Computed values

gaseous SiHMe2Cl, name: chlorodimethylsilane / CCSD(T)//ωB97X-D3(BJ) (remark: not checked against measurements; the ion is at best metastable) / vertical electron detachment energy of the anion: 1.75 eV
gaseous Ru(OH), name: hydroxoruthenium / r2SCAN-D4//ωB97X-D3(BJ) (remark: not checked against measurements; a ground state's spin is unsure; not a one-electron transition, so may not be a spectrum's first strong band) / vertical electron detachment energy of the anion: 1.14 eV